Simulation summary

Task: estimate the DFT-r2SCAN result for Sc4IrGa3 (space group Pmm2).
Answer: reflectance (450 nm) 42 %, reflectance (550 nm) 49 %, reflectance (633 nm) 56 % and reflectance (650 nm) 57 %

Q: What does DFT-r2SCAN give for Ca5Ga5Sn (space group P-6m2)?
A: The reflectance (450 nm) is 60 %, the reflectance (550 nm) is 55 %, the reflectance (633 nm) is 58 % and the reflectance (650 nm) is 58 %.

Task: estimate the DFT-r2SCAN result for CaZr5N6 (space group C2/m).
Answer: reflectance (450 nm) 7 %, reflectance (550 nm) 80 %, reflectance (633 nm) 87 % and reflectance (650 nm) 88 %

Task: estimate the DFT-r2SCAN result for molybdenum triboride (space group R-3m).
Answer: reflectance (450 nm) 52 %, reflectance (550 nm) 44 %, reflectance (633 nm) 43 % and reflectance (650 nm) 43 %